* rhombohedral Cs$_4$NdAc$_3$S$_8$ (R-3m, no. 166): r2SCAN+rVV10 shifted to the HSE06 gap refractive index at long wavelengths 2.10, electronic permittivity 4.40, refractive index at 589 nm 2.19, birefringence at long wavelengths 0.068, birefringence at 589 nm 0.085, Abbe number 16
* monoclinic Tl$_3$BiPu$_2$Te$_6$ (C2/m, no. 12): r2SCAN+rVV10 shifted to the HSE06 gap refractive index at long wavelengths 3.42, electronic permittivity 11.7, refractive index at 589 nm 4.32, birefringence at long wavelengths 0.068, birefringence at 589 nm 0.101, onset of direct absorption at 1 per μm 1.19 eV
* monoclinic KLaP$_2$S$_6$ (P2$_1$/c, no. 14): r2SCAN shifted to the HSE06 gap refractive index at long wavelengths 2.23, electronic permittivity 4.99, refractive index at 589 nm 2.33, birefringence at long wavelengths 0.098, birefringence at 589 nm 0.109, Abbe number 18
* LaGdCu2O2Se2 (P4mm): r2SCAN shifted to the HSE06 gap refractive index at long wavelengths 2.62, electronic permittivity 6.86, refractive index at 589 nm 2.83, birefringence at long wavelengths 0.096, birefringence at 589 nm 0.158, onset of direct absorption at 1 per μm 2.49 eV
* orthorhombic BaV$_6$O$_{11}$ (Cmcm, no. 63): r2SCAN+U shifted to the HSE06 gap refractive index at long wavelengths 2.83, electronic permittivity 8.00, refractive index at 589 nm 2.66, birefringence at long wavelengths 0.280, birefringence at 589 nm 0.393, onset of direct absorption at 1 per μm 1.48 eV
* Ca3MnFe2O8 (P21): r2SCAN+U shifted to the HSE06 gap refractive index at long wavelengths 2.22, electronic permittivity 4.93, refractive index at 589 nm 2.36, birefringence at long wavelengths 0.020, birefringence at 589 nm 0.015, Abbe number 10
* orthorhombic Np$_2$OCl$_8$ (Immm, no. 71): r2SCAN+rVV10 shifted to the HSE06 gap refractive index at long wavelengths 1.85, electronic permittivity 3.43, refractive index at 589 nm 1.92, birefringence at long wavelengths 0.191, birefringence at 589 nm 0.222, Abbe number 15
* orthorhombic barium metaplumbate: r2SCAN shifted to the HSE06 gap refractive index at long wavelengths 2.59, electronic permittivity 6.73, refractive index at 589 nm 2.34, birefringence at long wavelengths 0.050, birefringence at 589 nm 0.067, onset of direct absorption at 1 per μm 1.05 eV
* monoclinic Rb$_3$PrBi$_2$Se$_6$ (C2/m, no. 12): r2SCAN+rVV10 shifted to the HSE06 gap refractive index at long wavelengths 2.69, electronic permittivity 7.21, refractive index at 589 nm 3.01, birefringence at long wavelengths 0.238, birefringence at 589 nm 0.380, onset of direct absorption at 1 per μm 2.94 eV
* monoclinic KAlTe$_2$ (C2/c, no. 15): r2SCAN+rVV10 shifted to the HSE06 gap refractive index at long wavelengths 2.30, electronic permittivity 5.30, refractive index at 589 nm 2.45, birefringence at long wavelengths 0.038, birefringence at 589 nm 0.061, Abbe number 11
* trigonal CsRbTl$_2$Te$_2$ (P-3m1, no. 164): r2SCAN+rVV10 shifted to the HSE06 gap refractive index at long wavelengths 2.77, electronic permittivity 7.70, refractive index at 589 nm 3.38, birefringence at long wavelengths 0.132, birefringence at 589 nm 0.159, onset of direct absorption at 1 per μm 2.26 eV
* orthorhombic TlCrPa$_2$O$_8$ (Cmmm, no. 65): r2SCAN shifted to the HSE06 gap refractive index at long wavelengths 2.16, electronic permittivity 4.65, refractive index at 589 nm 2.22, birefringence at long wavelengths 0.170, birefringence at 589 nm 0.193, Abbe number 24
* Mn9(PO4)8 (P-1): r2SCAN+U shifted to the HSE06 gap refractive index at long wavelengths 2.38, electronic permittivity 5.66, refractive index at 589 nm 1.80, birefringence at long wavelengths 1.216, birefringence at 589 nm 0.114, onset of direct absorption at 1 per μm 0.55 eV
* orthorhombic Ba$_2$BiFeS$_5$ (Pnma, no. 62): r2SCAN+rVV10 shifted to the HSE06 gap refractive index at long wavelengths 2.53, electronic permittivity 6.39, refractive index at 589 nm 2.78, birefringence at long wavelengths 0.026, birefringence at 589 nm 0.058, onset of direct absorption at 1 per μm 2.42 eV
* cubic Fr$_2$LiMoBr$_6$ (Fm-3m, no. 225): r2SCAN+U+rVV10 shifted to the HSE06 gap refractive index at long wavelengths 1.96, electronic permittivity 3.85, refractive index at 589 nm 2.03, Abbe number 19, onset of direct absorption at 1 per μm 3.53 eV, computed onset above band gap 0.55 eV
* monoclinic V$_5$Se$_4$S$_4$ (C2/m, no. 12): r2SCAN shifted to the HSE06 gap refractive index at long wavelengths 3.96, electronic permittivity 15.7, refractive index at 589 nm 3.19, birefringence at long wavelengths 0.728, birefringence at 589 nm 1.336, onset of direct absorption at 1 per μm 0.88 eV
* monoclinic Mg$_2$O(SO$_4$) (C2/m, no. 12): r2SCAN shifted to the HSE06 gap refractive index at long wavelengths 1.55, electronic permittivity 2.40, refractive index at 589 nm 1.56, birefringence at long wavelengths 0.008, birefringence at 589 nm 0.009, Abbe number 77
* double perovskite Ba$_2$ScNbO$_6$ (Fm-3m, no. 225): r2SCAN shifted to the HSE06 gap refractive index at long wavelengths 2.11, electronic permittivity 4.47, refractive index at 589 nm 2.17, Abbe number 28, onset of direct absorption at 1 per μm 4.47 eV, computed onset above band gap 0.24 eV
* C16H10F4I2N6O2 (P-1): r2SCAN+rVV10 shifted to the HSE06 gap refractive index at long wavelengths 1.82, electronic permittivity 3.31, refractive index at 589 nm 1.87, birefringence at long wavelengths 0.408, birefringence at 589 nm 0.457, Abbe number 21
* monoclinic TaAsO$_4$ (C2/m, no. 12): r2SCAN+rVV10 shifted to the HSE06 gap refractive index at long wavelengths 2.03, electronic permittivity 4.14, refractive index at 589 nm 2.08, birefringence at long wavelengths 0.195, birefringence at 589 nm 0.213, Abbe number 29
* rhombohedral Ba$_8$RhAs$_3$Br$_4$ (R-3m, no. 166): r2SCAN+rVV10 shifted to the HSE06 gap refractive index at long wavelengths 2.54, electronic permittivity 6.45, refractive index at 589 nm 3.47, birefringence at long wavelengths 0.087, birefringence at 589 nm 0.379, onset of direct absorption at 1 per μm 2.06 eV
* monoclinic Li$_3$ScBr$_6$ (lithium scandium bromide) (C2, no. 5): r2SCAN+rVV10 shifted to the HSE06 gap refractive index at long wavelengths 1.89, electronic permittivity 3.55, refractive index at 589 nm 1.93, birefringence at long wavelengths 0.016, birefringence at 589 nm 0.019, Abbe number 26
* monoclinic Li$_3$V$_2$(PO$_4$)$_3$ (P2$_1$/c, no. 14): r2SCAN+U shifted to the HSE06 gap refractive index at long wavelengths 1.69, electronic permittivity 2.86, refractive index at 589 nm 1.72, birefringence at long wavelengths 0.037, birefringence at 589 nm 0.045, Abbe number 30
* monoclinic TlGdW$_2$O$_8$ (C2/c, no. 15): r2SCAN shifted to the HSE06 gap refractive index at long wavelengths 2.23, electronic permittivity 4.98, refractive index at 589 nm 2.30, birefringence at long wavelengths 0.065, birefringence at 589 nm 0.071, Abbe number 24
* monoclinic Na$_2$Np$_2$O$_7$ (sodium dineptunate) (P2$_1$/c, no. 14): r2SCAN shifted to the HSE06 gap refractive index at long wavelengths 1.97, electronic permittivity 3.89, refractive index at 589 nm 2.03, birefringence at long wavelengths 0.066, birefringence at 589 nm 0.036, Abbe number 24
* Cs4(HSeO4)(HSO4)3 (P1): r2SCAN shifted to the HSE06 gap refractive index at long wavelengths 1.55, electronic permittivity 2.40, refractive index at 589 nm 1.56, birefringence at long wavelengths 0.036, birefringence at 589 nm 0.037, Abbe number 74
* cubic K$_2$PrNpO$_6$ (Fm-3m, no. 225): r2SCAN shifted to the HSE06 gap (remark: 4f levels left out) refractive index at long wavelengths 1.99, electronic permittivity 3.95, refractive index at 589 nm 2.06, Abbe number 19, onset of direct absorption at 1 per μm 4.06 eV, computed onset above band gap 0.86 eV
* Ba4BiAsBr2 (P2/m): r2SCAN shifted to the HSE06 gap+SOC refractive index at long wavelengths 2.55, electronic permittivity 6.49, refractive index at 589 nm 2.72, birefringence at long wavelengths 0.062, birefringence at 589 nm 0.229, onset of direct absorption at 1 per μm 1.13 eV
* orthorhombic GdClF$_2$ (Cmcm, no. 63): r2SCAN shifted to the HSE06 gap refractive index at long wavelengths 1.70, electronic permittivity 2.88, refractive index at 589 nm 1.71, birefringence at long wavelengths 0.086, birefringence at 589 nm 0.092, Abbe number 72
* RhPSe (P21/c): r2SCAN shifted to the HSE06 gap refractive index at long wavelengths 3.99, electronic permittivity 15.9, refractive index at 589 nm 4.97, birefringence at long wavelengths 0.202, birefringence at 589 nm 0.645, onset of direct absorption at 1 per μm 1.56 eV
* PbHoInBr6 (P-31c): r2SCAN+rVV10 shifted to the HSE06 gap refractive index at long wavelengths 2.05, electronic permittivity 4.19, refractive index at 589 nm 2.14, birefringence at long wavelengths 0.047, birefringence at 589 nm 0.052, Abbe number 15
* monoclinic CaLaMnRuO$_6$ (Pc, no. 7): r2SCAN+U shifted to the HSE06 gap refractive index at long wavelengths 3.12, electronic permittivity 9.73, refractive index at 589 nm 1.80, birefringence at long wavelengths 0.162, birefringence at 589 nm 0.121, onset of direct absorption at 1 per μm 0.85 eV